DFT results

NdY2O4Cl in P4/mmm / BEEF-vdW / electron effective mass 0.57 m_e
Mn2AgAl3 in P4/mmm, -4.5% uniaxial strain along [001] / WC / density of states within about 0.2 eV of the Fermi level 0.575 states/eV per atom / spin polarisation near the Fermi level -43.25 % / largest spin moment on one atom 1.857 μB / magnetocrystalline anisotropy (positive for an easy axis) 0.089 meV/atom / magnetocrystalline anisotropy per volume (positive for an easy axis) 1.049 MJ/m³ / orbital moment of the most magnetic element 0.045 μB
SnLi₂Te₃ in #8, Cm ordering / SevenNet-0 (machine-learned potential) / volume 32.7 Å³/atom
AlCr₃ in #223 / DFT-PBEsol / volume 11.7 Å³/atom
Ne in #229 / GLLB-SC / electron effective mass 0.84 m_e [expt.: Ne (solid, Fm-3m): electron mass 0.5 m_e (from Wannier series of methyl iodide impurity, impurity absorption spectra)]
RhCs₃Cl₆ in #148 / PET-MAD-S 1.6 (machine-learned potential) / bulk modulus 17 GPa
PdRhV₆ in #200 / DFT-HSE06 / density of states within about 0.2 eV of the Fermi level 0.796 states/eV per atom / shear modulus (Hill average) 110.6 GPa / Young's modulus (Hill average) 286.7 GPa / elastic constant C11 438.4 GPa / elastic constant C12 132.8 GPa / elastic constant C44 88.87 GPa
LaLiCu2Ni2 in P-3m1 / OFR2 (remark: doubtful: it includes the strain energy of another functional's geometry) / formation energy -0.07 eV/atom